DFT results

Compound; System; Theory; Remark; Electronic energy of the quartet relative to the doublet [eV]
gaseous NiBr(NH2)⁺; doublet, cation of: amidobromonickel; B2GP-PLYP-D3(BJ)//ωB97X-D3(BJ); a ground state's spin is unsure; 0.00